Simulation summary

YIn2AlN4 (I-4m2); r2SCAN meta-GGA; calculated minimum direct energy gap 0.727 eV
GaP (P63/mmc); PW91 (remark: doubtful: it includes the strain energy of another functional's geometry); E − EWZ 450.5 meV/atom
RuCo2PtSi8 (P4/mmm); DFT (PBEsol); crystallographic density Dx 6.390 g/cc; nearest-neighbor distance averaged over all atoms 2.330 Å; lattice parameter along the a axis 5.354 Å; unit-cell parameter c 5.790 Å; average Pt-site bond length (8 nearest neighbors) 2.494 Å
ordered Hg0.5Mg0.5Se0.5Te0.5 (P4/mmm); PET-OMat-S (machine-learned potential); minimum optical phonon frequency ω_min at the Γ point (imaginary modes negative) -41.82 cm⁻¹